{"formula": "Cl substituting for Cu at the Σ5 (310)[001] symmetric tilt grain boundary in θ-CuAl2", "case": "2.2 solute atoms per nm²", "xc": "PBEsol + Landauer transport", "remark": "the same calculation in r2SCAN missed its lab check on pure metals' clean boundaries; may include another fault beside the boundary; the solute changed the boundary's structure; may not be converged", "added area-specific resistance vs. the undoped boundary [fΩ m²]": 0.684, "specific resistance (resistance × area) [fΩ m²]": 1.13, "1 − T̄ (T̄ = mean electron transmission probability) [%]": 51.9, "Landauer conductance per unit area [×10¹⁵ S/m²]": 0.4593}